{"compound": "Sc3ZrCo8", "space_group": "R3m", "method": "LDA", "remark": "doubtful: the cells may be in different spin or electronic states, so their differences needn't come from the stated change", "electronic density of states near the Fermi level (within about 0.4 eV) [states/eV per atom]": 1.312}